Formula; Space group; System; Theory; Remark; εs; lab value
wurtzite BP; P63mc; -; GGA-PBEsol; -; 9.4; BP (cubic, F-43m): static permittivity 11 (298 K)
2H-WSe₂; P6₃/mmc, hexagonal; +1% biaxial strain in the (0001) plane; PBE+D3(BJ); -; 13.3; unstrained WSe2 (P63/mmc): static permittivity 9 (along c)
chalcopyrite BeSiN₂; -; +2.4% uniaxial strain along [001], other dimensions held; GGA-PBE; -; 8.9; -
AlYO₃; P3m1, trigonal; -; GGA-PBE; -; 11.8; AlYO3 (Pnma): static permittivity 15.7 (at microwave frequency)
tetragonal PbTiO₃; -; -1.6% uniaxial strain along [001]; GGA-PBE; -; 35.2; unstrained PbTiO3 (perovskite, P4mm): static permittivity 200 (approximate value)
Cd4HgS5; Imm2; -; GGA-PBEsol; doubtful; 11.9; -
2H-AlP; -; -; DFT-LDA; -; 10.6; AlP (zincblende, F-43m): static permittivity 9.8
InGa₄AlN₆; Cm, monoclinic; -; r²SCAN; -; 10.1; -
GeSiO4; Cmmm; -2.4% uniaxial strain along [100]; GGA-PBE; -; 13.0; -
HfZrO₄; Cmmm, orthorhombic; -; GGA-PBEsol; -; 30.3; Hf0.5Zr0.5O2 (alloy, Pca21): static permittivity 33.66 (at 100 kHz, 12 nm ALD ferroelectric film between TiN electrodes, annealed at 500 °C, from butterfly-shaped voltage sweep, capacitance-voltage)
SnPtS₄; C2/m, monoclinic; +3% biaxial strain in the (001) plane, other dimensions held; PBE+D3(BJ); doubtful; 14.8; -
ScGaAl₂N₄; Pm, monoclinic; +1.5% biaxial strain in the (010) plane; GGA-PBEsol; -; 10.8; -
HfZrS₄; P3̄m1, trigonal; on the lattice of HfTiS4; PBE+D3(BJ); doubtful; 38.8; -
tetragonal HfO₂; -; at 8 GPa; GGA-PBE; doubtful; 50.1; HfO2 (phase not stated): static permittivity 25 (gate dielectric)
CaSeO₄; Cmcm, orthorhombic; -; GGA-PBEsol; -; 8.1; -
Li₃AgCl₃Br; I4mm, tetragonal; +1% uniaxial strain along [110]; GGA-PBE; -; 14.8; -
YScInN₃; Imm2, orthorhombic; +1.8% shear strain between [001] and [100]; GGA-PBEsol; -; 53.0; -
defect chalcopyrite CdAl₂S₄; I4̄, tetragonal; -; GGA-PBEsol; -; 8.2; -
cubic BAs; -; -; DFT-LDA; -; 9.8; -
InAlP2; P3m1; +1% biaxial strain in the (0001) plane, other dimensions held; GGA-PBE; doubtful; 12.2; -
rocksalt LiCl; -; +1.6% uniaxial strain along [001]; GGA-PBE; -; 17.3; unstrained LiCl (NaCl structure, Fm-3m): static permittivity 11.56 (200 K)
Ca3AsSb; Pmm2; -; GGA-PBE; doubtful; 11.3; -
Mg2Cl3Br; P-6m2; -; GGA-PBE; -; 8.1; -
4H-SiC; -; started as P63mc (form 1); GGA-PBEsol; -; 10.6; static permittivity 9.7 (4H, 300 K)